DFT results

With r2SCAN+rVV10, we obtain for melt-quenched amorphous N₄₆Si₄₆H₈ (mass density 2.984 g cm⁻³) (remark: a learned potential made the glass) a scalar pressure P of 3.4 GPa.
Calculations on amorphous N55Si45 at 2.714 g/cm³ with r2SCAN+rVV10 (remark: a learned potential made the glass) yield an isochoric specific heat capacity from harmonic phonons at 500 K of 0.969 J g⁻¹ K⁻¹ and an isochoric specific heat capacity from harmonic phonons at 600 K of 1.03 J g⁻¹ K⁻¹.
Calculations on melt-quenched amorphous Ge₅₀Si₁₁Te₃₉ with r2SCAN+rVV10 (remark: a learned potential made the glass) yield a dens. of 5.13 g/cm3.
Calculations on amorphous Ge42Te58 with r2SCAN+rVV10 (remark: a learned potential made the glass) yield an isochoric specific heat capacity from harmonic phonons at 500 K of 0.236 J g⁻¹ K⁻¹ and an isochoric specific heat capacity from harmonic phonons at 600 K of 0.237 J g⁻¹ K⁻¹.
Calculations on melt-quenched amorphous Ge₄₀Sb₁₁S₄₉ with r2SCAN+D3 (remark: a learned potential made the glass) yield an E_form of -0.160 eV atom⁻¹.
Calculations on amorphous B46Al28Si26 oxynitride with 50% N with r2SCAN+rVV10 (remark: a learned potential made the glass) yield an isochoric specific heat capacity from harmonic phonons at 100 K of 0.230 J g⁻¹ K⁻¹, an isochoric specific heat capacity from harmonic phonons at 150 K of 0.396 J g⁻¹ K⁻¹, an isochoric specific heat capacity from harmonic phonons at 200 K of 0.547 J g⁻¹ K⁻¹, an isochoric specific heat capacity from harmonic phonons at 250 K of 0.680 J g⁻¹ K⁻¹, an isochoric specific heat capacity from harmonic phonons at 300 K of 0.794 J g⁻¹ K⁻¹ and an isochoric specific heat capacity from harmonic phonons at 400 K of 0.970 J g⁻¹ K⁻¹.
With r2SCAN+rVV10, we obtain for melt-quenched amorphous Hf₀.₇₄La₀.₁₇Si₀.₀₉O₁.₁₆₆N₀.₅ (remark: a learned potential made the glass) a dens. of 8.51 g/cm3.
Calculations on amorphous Ga26Ge12Te62 with r2SCAN+rVV10 (remark: a learned potential made the glass; this method failed its lab check; its conductivities tend to be low) yield a κ_AF at 300 K of 0.143 W/(m K) and a thermal diffusivity coefficient at 300 K of 0.118 mm²/s.
With r2SCAN+rVV10, we obtain for melt-quenched amorphous 63.5SiO₂-26TiO₂-4.2Al₂O₃-6.2ZrO₂ (mol%) (remark: a learned potential made the glass) a dens. of 2.82 g/cm3.
Calculations on a Sn substitutional on Al (Sn_Al) in melt-quenched amorphous La₂₀Al₂₀O₆₀ (mean across sites) with r2SCAN (remark: the same calculation in HSE06 failed its lab check; a learned potential made the glass) yield an E(+1/0) - E_VBM of 2.54 eV, an E(0/-1) - E_VBM of 1.79 eV and an E(+1/-1) - E_VBM of 2.17 eV.
Calculations on melt-quenched amorphous As₅Te₇₈S₁₁Se₆ with r2SCAN+rVV10 (remark: a learned potential made the glass; this method failed its lab check; its conductivities tend to be low) yield an AF thermal conductivity at 100 K of 0.134 W/(m K), an AF thermal conductivity at 150 K of 0.138 W/(m K), an AF thermal conductivity at 200 K of 0.140 W/(m K), an AF thermal conductivity at 250 K of 0.141 W/(m K), an AF thermal conductivity at 400 K of 0.142 W/(m K) and an AF thermal conductivity at 500 K of 0.142 W/(m K).
Calculations on melt-quenched amorphous 73.9SiO₂-17.4BaO-5.4Al₂O₃-3.3P₂O₅ (mol%) with r2SCAN+rVV10 (remark: a learned potential made the glass; this method failed its lab check; its conductivities tend to be low) yield a κ_AF at 300 K of 0.723 W/(m K) and a thermal diffusivity coefficient at 300 K of 0.414 mm²/s.
With HSE06, we obtain for Al on Zr's site in amorphous ZrO2 (mean over sites) (remark: this method missed its lab check; a learned potential made the glass) a vertical charge transition level above the VBM, charge 0 to -1 of 2.84 eV and an E_C − E_t, vertical transition 0 → -1 of 2.41 eV.
With r2SCAN with HSE06's shift, we obtain for melt-quenched amorphous Sb₆Te₇₀Se₂₄ (remark: a learned potential made the glass) a refractive index n at λ = 1550 nm of 4.591.
Calculations on melt-quenched amorphous 68SnO₂-32ZnO (mol%) with r2SCAN (remark: a learned potential made the glass) yield a static relative permittivity of 13.567.
Calculations on a-Ti₅₀Al₅₀ with r2SCAN (remark: a learned potential made the glass; some cells are partly ordered) yield a resistivity ρ at 300 K (Kubo-Greenwood) of 213 μΩ cm.